Calculated properties

At the a mean-field microkinetic model on RPBE//rev-vdW-DF2 (worse than guessing on published processes) level, thermal ALD of ruthenium on Ru(0001) with [RuCl2(CO)3]2 as the precursor, followed by O2 and then NH3 (doses: 10 Pa for 2 s then 100 Pa for 10 s then 100 Pa for 10 s, with 5 s purges) (remark: this model missed its lab check; the model has no sink for the precursor's carbon, so any that stays limits growth; etching; that may be false, as this functional puts deposition too far uphill; etching may be this functional's error) shows a net Ru gain per ALD cycle at a substrate temperature of 400 °C of -0.95 atoms/nm².
At the r²SCAN+rVV10 level, the etch step (*Si)Ge(OH)3 → *Si(OH) + Ge(OH)2(g) (Ge(OH)2 leaving) on Si(111), with one H on each top Si atom (1.15 nm² cell) (remark: not checked against measurements) shows a reaction energy with the adsorbed products as the final state of 0.10 eV.
According to PBEsol on HSE06 geometries, Ni on Ga's site in wurtzite GaN [P63mc] (charge 0, spin 3/2, about C3v symmetry, nucleus: Ni with 4 N at 1.94 to 1.95 Å, part of the defect and with the most spin) (remark: not checked against measurements) has a CQ(⁶¹Ni) of -0.22 MHz.
According to r²SCAN + Boltzmann transport, Ti2InC MAX phase (remark: this method missed its lab check) has a phonon-limited electrical resistivity along a at 295 K of 8.54 μΩ cm, a ρph along the c axis at 295 K of 41.9 μΩ cm and a phonon-limited electrical resistivity at 295 K, averaged over directions of 11.6 μΩ cm.
According to LAK + Boltzmann transport, bcc W(110) under a thin melt-quenched Ta layer (layer areal density 28 atoms/nm², average of 2 samples, 114 Å² in-plane cell) (remark: the same calculation in r2SCAN missed its lab check; a learned potential made the layer; so thin a layer can crystallize, which makes the result depend on the cell; the samples are probably one ordered structure) has a 1 − p, with p the Fuchs specularity parameter (0 for specular reflection) of 0.015, a dρ/d(1/t) per surface in the thick-film limit, averaged over transport directions of 0.25 μΩ cm nm, a surface-scattering contribution to the resistivity–thickness product per surface, thick-film limit, current along [001] of 0.21 μΩ cm nm and a surface-scattering contribution to the resistivity–thickness product per surface, thick-film limit, current along [1-10] of 0.29 μΩ cm nm.
According to PBEsol ΔSCF on r²SCAN+rVV10 geometries, an O atom (in C4H10AlO4; bonded to H and O; accepting an H bond from O, donating an H bond to O) of the adsorbed product of the step O-AlMe(OiPr)* + O3 → O-Al(OiPr)(CH2-OOOH)* (earlier: AlMe2(OiPr) monomer binds at O-H and loses Me as CH4) on α-cristobalite SiO2(101) surface with 4.9 single silanol groups per nm² (at a coverage of 0.61/nm²) (remark: not checked against measurements; the product may have lower forms; less sure, as electrons probably drifted into a level that the hole pulls down) has an O 1s binding energy shift relative to O bonded to O in gas-phase O3 of -2.51 eV.
At the r²SCAN level, interstitial molybdenum (Mo_i) in baddeleyite-type HfO2 (spin-polarized, total moment 2 μB at charge state +2 and 1 μB at charge state +1, not the lowest-energy structure but a metastable one at charge state +1) (remark: this method missed its lab check) shows a trap level Et − Ev (+1/+2) of 2.77 eV and a trap depth Ec − Et (+1/+2) of 1.82 eV.
At the r²SCAN level, an In atom (bonded to 6 O; 3.31 Å from the defect) at an O vacancy holding two H (charge 0; as two H on metals; the missing O was bonded to 4 In; nearest metals In at 2.1 Å, In at 2.2 Å, In at 2.3 Å, In at 2.3 Å and In at 3.4 Å) in amorphous In-Ga-Zn-O (In:Ga:Zn = 10:1:1) (remark: such values missed their lab check, which had only other elements; a learned potential made the glass; the sign means little, as η is near 1) shows an indium-115 quadrupolar coupling C_Q of 130 MHz and an electric-field-gradient (EFG) asymmetry η of 0.90.
According to r²SCAN, H_i in amorphous InGaZnO4 with a low mass density of 5.53 g/cm³ (in charge state -1, bonded as H–O(Ga)2 with O–Ga distances 1.90, 1.97 Å, next O 1.56 Å from H) (remark: a learned potential made the glass; this method's wavenumbers just missed their lab check) has a harmonic O–H stretch wavenumber of 2631 cm⁻¹, an O–H bond distance of 1.021 angstrom and a Bader charge of H of 0.63 e.
At the HSE level, an oxygen–phosphorus defect pair (O_i–P_Si) in beta-Si3N4 (charge 0, spin 1/2, about Cs symmetry, nucleus: Si with 4 N at 1.72 to 1.73 Å, 1.72 Å from the atom with the most spin, mean of 2 alike) (remark: the isotropic part lacks core polarization) shows a ²⁹Si isotropic hyperfine coupling constant of 32.2 MHz and an anisotropic HF interaction constant b for ²⁹Si (defined by A∥ = a + 2b) of 0.67 MHz.
According to r²SCAN+rVV10, anatase TiO2 with 1 Sc for Ti and 1 P for Ti in 8 formula units (lowest arrangement found, stress-free, space group Cm) (remark: not checked against measurements) has a calculated bandgap energy of 2.82 eV.
According to r²SCAN, Th at the coincidence interface of Ir(111) with β-Si3N4(0001) (substituting for Ir 0.9 Å from the interface plane, one solute atom per 1.60 nm², matched at 25:3 surface cells, rotated by 30°, Si3N4 strained by 3.2% and 3.2%) (remark: not checked against measurements; an idealized interface, with no sites tried inside the Si3N4) has an E_seg vs. substitutional solute in bulk Ir (E_seg < 0: segregation favored) of -4.10 eV.
According to rev-vdW-DF2, atomic H adsorbed on Ni/Si-terminated NiSi(111) precovered with 1.3 (Cp) per nm² (1.54 nm² cell) has a closest H(ads)–Si(surf) contact of 1.51 angstrom.
At the CCSD(T)//ωB97X-D3(BJ) level, the gas-phase DEA channel SiCl(NH2)2 + e⁻ → SiCl(NH2)⁻ + NH2 (remark: not checked against measurements) shows a thermochemical threshold at 0 K of 2.31 eV.
According to LAK + Landauer transport, interstitial O at the asymmetric 52.2° grain boundary (3 -4 0)/(2 -11 10) (Σ75) in fcc Rh (site ranked 1 of 164 from the most stable by a learned potential, 0.92 solute atoms per nm²) (remark: the same calculation in r2SCAN missed its lab check on pure metals' clean boundaries) has an increase in resistance-area product over the clean boundary of 0.015 fΩ m², a resistance-area product of 0.418 fΩ m², a mean reflection coefficient for electrons arriving from the (3 -4 0) grain of 49.7 %, a mean reflection coefficient for electrons arriving from the (2 -11 10) grain of 49.2 % and a Landauer conductance divided by cross-sectional area of 1.184 ×10¹⁵ S/m².
According to LDA on r²SCAN+rVV10 geometries, (Sc_Al, O_N) defect pair at the 180° domain wall parallel to (10-10) in hexagonal wurtzite AlN (IDB* zigzag wall, q = +1, defect sites (0.333, 0.667, 0) and (-0.333, 0.333, 0) in the paraelectric reference cell, 185 Å² of wall per defect, wall kept planar as it moves) (remark: not checked against measurements) has an intrinsic domain-wall motion barrier (no defect) for the same wall area of 5.791 eV.